DFT results

According to RPBE, Al migration in bulk Ir (remark: the same calculation in r2SCAN missed its lab check) has a diffusion barrier of the Al_IrV_Ir pair of 2.33 eV.